Calculated properties

B3LYP gives tetragonal La5Si3 (I4/mcm) a spin magnetic moment μS on the lanthanum atom of 0.10 Bohr magnetons.